First-principles data

| Formula | Space group | System | Functional | Remark | Result |
|---|---|---|---|---|---|
| (110)-oriented AgAu<sub>3</sub>Sc<sub>2</sub> surface | P4mm | 12.4 Å thick layer | DFT-PBEsol | - | E<sub>surf</sub> 1.26 J/m^2 |
| (001)-oriented IrPTe surface | P2<sub>1</sub>/c | 6.0 Å thick layer | TPSS | doubtful: it includes the strain energy of another functional's geometry | E<sub>surf</sub> 0.88 J/m^2 |
| Mn3FeZn2Al2 | Fmmm | - | DFT (r2SCAN) | - | heat of formation -0.18 eV per atom |
| (110)-oriented NZnZr<sub>3</sub> surface | Cmcm | 6.4 Å thick layer | DFT (r2SCAN) | - | computed band gap 0.00 eV |
| (110)-oriented Al<sub>2</sub>MoRh<sub>3</sub> surface | P4/mmm | 8.1 Å thick layer | WC | - | E<sub>vac</sub> − E<sub>F</sub> 4.76 eV |
| (110)-oriented AsNi<sub>3</sub>S surface | Pmc2<sub>1</sub> | 9.5 Å thick layer | DFT-PBEsol | - | E<sub>vac</sub> − E<sub>F</sub> 4.85 eV |
| Ba<sub>3</sub>InO<sub>9</sub>Ti<sub>2</sub> | P-3m1 | neutral Ba<sub>i</sub> defect, 30-atom host supercell | DFT (r2SCAN) | - | maximum atomic displacement in the host lattice 0.806 angstrom |
| GeI<sub>6</sub>Mn<sub>2</sub> | P-31m | neutral V<sub>Mn</sub> defect, 27-atom supercell, referenced to the pure elements | DFT (r2SCAN) | not the ground state; doubtful: it includes the strain energy of another functional's geometry | E<sub>form</sub> 2.96 eV |